1. Cs2Sc9Te12 [P-31m, No. 162]: r2SCAN meta-GGA surface energy of the lowest termination of the easiest face 0.21 J/m²
2. Zn4Ta2O9 [P-3c1, No. 165], H at an interstitial site (H(i)): the study of a defect (r²SCAN, against HSE06's band edges) defect's formation energy in mid-gap, under the growth that favours it 0.63 eV
3. LaCuTe2 [P3m1, No. 156]: r²SCAN+rVV10 energy of formation -1.11 eV/atom
4. Sr2CeRuO6 [P21/c, No. 14]: r2SCAN meta-GGA volume 14.1 Å³/atom
5. AgIn5Hf2(BO3)8 [P-1, No. 2], (110) surface plane: r2SCAN meta-GGA (remark: may be polar) surface energy 1.09 J/m2
6. SrSn2N2 [R-3m, No. 166]: HSE06 hybrid DFT theoretical band gap 1.65 eV
7. Cd4Te3Se [I-42m, No. 121]: r2SCAN meta-GGA energy of formation -0.61 eV/atom
8. Na2IrN [P3121]: r²SCANh theoretical band gap 1.76 eV
9. Zr3As [Cmcm, No. 63], (041) surface plane: r2SCAN meta-GGA surface energy 1.89 J/m2
10. CsTa28Nb16Bi8 [P4/mmm, No. 123]: r2SCAN meta-GGA density 11.66 g/cm³, energy above competing phases 28 meV/atom, cohesive energy 6.53 eV/atom, states at Fermi level 1.02 per eV per atom
11. TlBO2 [P41, No. 76], (110) surface plane: r²SCAN+rVV10 (remark: perhaps lowered by a distortion) surface energy 0.40 J/m2
12. rock-salt HfC [Fm-3m], dilute Sc solute: r2SCAN meta-GGA heat of solution of Sc on Hf's site -1.09 eV, heat of solution of Sc on Hf's site at saturation 0.11 eV, change of volume by one atom of Sc on Hf's site 0.2 Å³, binding energy of Sc on Hf's site with a vacancy 0.32 eV